{"formula": "missing Ge atom close to the SiO2/Ge(001) heterointerface", "case": "0.8 Å into the Ge from interface 1, at a site bonded to 2 Ge + 2 O", "xc": "HSE06 hybrid DFT", "remark": "one site in one model; one charge is only metastable; includes a wider rearrangement of the stack; not converged with the cell's size; this method missed its lab check", "vertical CTL (+1 → 0) referenced to the Ge VBM [eV]": 0.01, "structural relaxation energy after vertical charging, q = +1 to q = 0 [eV]": 0.29, "total mass-weighted displacement, +1/0 [amu^½ Å]": 3.9}
{"formula": "V_O defect in the interface region of GeO2 on Ge(001)", "case": "0.9 Å into the amorphous GeO2 from interface 2, at a site bonded to 2 Ge", "xc": "HSE06 hybrid DFT", "remark": "one site in one model; a metastable level; this method missed its lab check", "vertical CTL (-2 → -1) referenced to the Ge VBM [eV]": 0.33, "structural relaxation energy after vertical charging, q = -2 to q = -1 [eV]": 0.34, "total mass-weighted displacement, -1/-2 [amu^½ Å]": 4.2}